DFT results

When Pt6In8Si (space group R-3) is calculated with DFT-PBEsol, the V/N is 19.2 Å^3/atom. When SiP2O6F2 (space group P-3) ((0001) biaxial strain, ε = -1.5%) is calculated with HSE06+D3, the calculated E_g (direct) is 8.812 eV, the energy difference ΔE with respect to the unstrained lattice is 2.526 meV atom⁻¹ and the average in-plane stress (tensile positive) is -2.096 GPa. We ran PET-MAD-S 1.6 (machine-learned potential) on GaBP2 (space group P3m1) ((11-20) biaxial strain, ε = -1.6%) and found that its energy difference ΔE with respect to the unstrained lattice is 7.189 meV atom⁻¹ and its average in-plane stress (tensile positive) is -4.720 GPa. We ran DFT-r2SCAN on Cu2MgCa2 (space group Immm) (remark: without LO-TO splitting) and found that its top zone-centre optical mode is 216 cm⁻¹. We ran rSCAN on Ag2BaGeSi (space group I4mm) and found that its calculated electronic band gap is 0.00 eV. We ran MS-B86bl on HgAuZr4C2 (space group P-6m2) and found that its ΔH_f is -0.73 eV per atom. We ran SevenNet-0 (machine-learned potential) on IrCo2Mn3Si6 (space group C2/m) and found that its VRH shear modulus G is 43.76 GPa, its Young's modulus (Voigt–Reuss–Hill average) is 121.8 GPa, its ν (Hill average) is 0.392, its polycrystalline longitudinal sound velocity is 5.630 km/s, its isotropic aggregate V_S is 2.374 km/s and its Debye temperature derived from elastic moduli is 354.4 K. When TaIr (space group Pm-3m) is calculated with DFT-r2SCAN, the DOS within ~0.2 eV of E_F is 1.210 states/eV per atom and the mean carrier speed at the Fermi energy is 5.073 10⁵ m/s. When AlRhNbLi (space group F-43m) is calculated with optB88-vdW, the polycrystalline longitudinal sound velocity is 6.292 km/s, the isotropic aggregate V_S is 3.505 km/s and the Debye temperature derived from elastic moduli is 475.5 K. We ran DFT-r2SCAN on CrTa2Ba3O9 (space group P-3m1) (+1% [0001] uniaxial strain) and found that its net spin moment is 0.13 Bohr magnetons per atom. We ran DFT (LDA) on Ti3Mo13 (space group Amm2) and found that its DOS within ~0.4 eV of E_F is 0.661 states/eV per atom. When BiOsSr2O6 (space group R-3) is calculated with DFT-HSE06, the calculated electronic band gap is 1.79 eV.